DFT results

DFT-PBEsol predicts that Hf0.5Zr0.5O2 (polar orthorhombic, Pca2_1) co-doped with Y on 6.25% and Ce on 3.12% of cation sites, with charge-compensating vacancies on 1.56% of the O sublattice (stress-free, one quasi-random Zr15Hf14Y2CeO63 cell) has a cell parameter a of 5.257 Å, a b-axis lattice constant of 5.063 Å and a lattice constant c of 5.096 Å.